First-principles data

| compound | symmetry | method | result |
|---|---|---|---|
| CaTa2Ru3 | P4/mmm | DFT-r2SCAN | K_0 152 GPa |
| Cu4Zn3Al | I4/mmm | DFT-r2SCAN | electric field gradient V_zz at Cu -0.59 ×10²¹ V/m²; Cu-site field-gradient asymmetry parameter 1; unsigned quadrupole coupling constant (QCC) of Cu 3.14 MHz; highest Cu NQR frequency 1.81 MHz; electric field gradient V_zz at Al -0.07 ×10²¹ V/m²; Al-site field-gradient asymmetry parameter 0.00 |
| Zr5As2Te4 | R-3m | r²SCAN+rVV10 | DOS(E_F) 0.28 per eV per atom |
| CaZrTaIr2 | I-4m2 | DFT-r2SCAN | unscreened Drude plasma energy 3.52 eV; minimum unscreened plasma energy over polarizations 3.42 eV; lowest-energy plasmon 14.04 eV; solar absorptance of an opaque sample 52 %; luminous transmittance of a 10 nm thick film 38 %; spectral extent of optical hyperbolicity 0.00 eV |